DFT results

DFT (PBEsol) run on monoclinic SnIn₃ in Cm finished: mean distance between the indium site and the 7 closest atoms = 3.089 Å